Calculated properties

crystal & case & theory & remark & result \\
\hline
(OH + H)/Si(100)-(2×1) (one pair per dimer, all OH on one side of the row) & Cl atom (bonded to Hf; one of 4 alike) of intact adsorbed HfCl4, θ = 0.85 nm⁻² & HSE06 ΔSCF on r2SCAN+rVV10 geometries & its lab check passed, but had no case like this & Cl 2p3/2 core-electron binding energy (CEBE) from the adsorbate-free substrate's vacuum level on a scale anchored to one measured line 202.97 eV \\
gaseous TaO(OMe)2⁺ & singlet, cation of: dimethoxooxotantalum & ωB97X-D3(BJ) & - & shortest center-to-ligand Ta-O distance 1.694 Å; longest Ta–O distance from the central atom to a ligand 1.830 Å; narrowest O–Ta–O angle 106 °; θ_max(O–Ta–O) 109 ° \\